{"formula": "fluorinated monoclinic HfO2(-111), with 18.3 F per nm², after adding 3.1 HF per nm²", "case": "one impact of a neutral 25 eV Ar atom, incident along the normal, on a line that passes 1.60 Å from F 2.5 Å below the top and 0.76 Å from F 3.6 Å below the top, slab at 0 K", "xc": "r²SCAN molecular dynamics", "remark": "one trajectory, not a mean", "maximum depth d_max of Ar below the topmost host atom (negative above it) [Å]": 3.62, "distance of closest approach between the projectile and any F atom [Å]": 1.63, "distance of closest approach between the projectile and any H atom [Å]": 1.71, "distance of closest approach between the projectile and any Hf atom [Å]": 2.22, "distance of closest approach between the projectile and any O atom [Å]": 2.55}